V_O with 2 added F near the a-HfO2/a-In3GaZn2O8 interface, in the amorphous In3GaZn2O8, 0.5 Å away from interface 1; r2SCAN meta-GGA (remark: one site in one model; a lower structure may be missing; not checked against measurements); Eb (positive = bound) vs. 2 isolated interstitial F atoms 5.4 Å into a-In3GaZn2O8, EF at the VBM of a-In3GaZn2O8 4.74 eV